Calculated properties

gaseous Ir(PF3)4, name: tetrakis(trifluorophosphine)iridium
functional: G0W0@ωB97X-D3(BJ)//ωB97X-D3(BJ)
remark: not checked against measurements
ionisation energy of occupied level 1, counted from the highest, degenerate levels grouped: 7.9 eV
ionisation energy of occupied level 2, counted from the highest, degenerate levels grouped: 9.5 eV
ionisation energy of occupied level 3, counted from the highest, degenerate levels grouped: 9.8 eV
ionisation energy of occupied level 4, counted from the highest, degenerate levels grouped: 10.1 eV
ionisation energy of occupied level 5, counted from the highest, degenerate levels grouped: 10.4 eV
ionisation energy of occupied level 6, counted from the highest, degenerate levels grouped: 11.8 eV

gas-phase reaction AlCp3 → AlCp2 + Cp
functional: PBE0-D3(BJ)
remark: not checked against measurements
molar reaction entropy Δ_rS_m at 298 K and 1 bar: 208 J/(mol K)